Simulation summary

With PBE, we obtain for RhAsO [P2_12_12_1] a net moment of 0.00 μB/atom.
Calculations on Ta4NiGa [P4/mcc] with r2SCAN yield a density of 14.60 g/cm³, an energy above competing phases of -8 meV/atom, a cohesive energy of 6.84 eV/atom and a states at Fermi level of 0.50 per eV per atom.
Calculations on RbVB2O6 [Pna21] with r2SCAN yield a volume of 13.2 Å³/atom.
Calculations on Cs2GeO3 (caesium metagermanate) [Cmcm] with HSE06 yield a theoretical band gap of 4.71 eV.